DFT results

Task: estimate the r2SCAN result for Zr3FeAl5 (No. 164).
Answer: density 4.98 g/cm³, energy above competing phases -2 meV/atom, cohesive energy 4.95 eV/atom and states at Fermi level 0.69 per eV per atom

Task: estimate the r2SCAN+U, under hydrostatic pressure result for Cu3Ge2Nb2O12 (No. 201).
Answer: bulk modulus under hydrostatic pressure 237 GPa

Q: What does r2SCAN give for Sr4Sb2O (No. 107)?
A: The net magnetic moment is 0.00 μB per atom.

Q: What does r2SCAN give for a (110)-oriented surface of LiZn2Be2AlS6 (No. 33)?
A: The surface energy is 0.42 J/m².

Q: What does r2SCAN+rVV10 give for Cs3SbO (P-4m2)?
A: The calculated band gap is 0.64 eV.

Task: estimate the HSE06 result for CsSr5N10 (No. 123).
Answer: calculated band gap 0.00 eV

Q: What does r2SCAN give for NbTcTe (No. 216)?
A: The volume is 19.9 Å³ per atom.

Task: estimate the r2SCAN result for Sn2Nb3O9 (I23).
Answer: net magnetic moment 0.07 μB per atom

Task: estimate the HSE06 result for Ca17CuMo5ReO36 (No. 1).
Answer: calculated band gap 1.75 eV

Task: estimate the r2SCAN result for BaBAsO5 (P3121).
Answer: calculated band gap 4.50 eV

Q: What does r2SCAN give for TaFe4Al2 (No. 166)?
A: The shear modulus is 92 GPa and the Young's modulus is 231 GPa.

Q: What does r2SCAN give for Pt6Cu5As (No. 71)?
A: The shear modulus is 60 GPa and the Young's modulus is 163 GPa.

Q: What does r2SCAN give for a (101)-oriented surface of Ti4GeSi7 (No. 24)?
A: The surface energy is 1.92 J/m².

Q: What does r2SCAN give for the (001) surface of Zr2IrAu3 (Amm2)?
A: The surface energy is 1.75 J/m².

Q: What does RPBE give for Re2C (No. 194) (slab: large) (remark: −0.76 eV on another face)?
A: The adsorption energy of H by RPBE is -0.96 eV.

Q: What does r2SCAN+rVV10 give for KNbSe2 (R3m)?
A: The density is 5.34 g/cm³, the energy above competing phases is 8 meV/atom and the cohesive energy is 4.47 eV/atom.

Experimentally, Ta2O5 (phase not stated) has a band gap of 4.0 eV (n-type).
Task: estimate the HSE06 result for Ta2O5 (No. 131).
Answer: calculated band gap 3.68 eV

Q: What does r2SCAN give for the (141) surface of La2Zn2O5 (Pnma)?
A: The surface energy is 1.08 J/m².

Q: What does r2SCAN give for 1T-Ta2CS2 (No. 164)?
A: The net magnetic moment is 0.00 μB per atom.

Q: What does r2SCAN give for ZnRh2Se4 (No. 227)?
A: The formation energy is -0.60 eV per atom.

Measurements on Al2O3(H2O) (boehmite, Cmcm) find a formation enthalpy of -1980.7 kJ/mol, or -2.5661 eV/atom (298 K).
Task: estimate the PBEsol result for AlO(OH) (No. 12).
Answer: formation energy -2.34 eV per atom

Task: estimate the r2SCAN+rVV10 result for a (010)-oriented surface of RuBi2 (No. 58).
Answer: surface energy 1.17 J/m²

Task: estimate the r2SCAN result for Mg3HgS4 (No. 215).
Answer: formation energy -1.28 eV per atom

Q: What does HSE06 give for TlDy15O23(O2) (P1) (remark: 4f levels left out)?
A: The calculated least direct gap is 4.16 eV and the calculated band gap with spin-orbit coupling is 4.09 eV.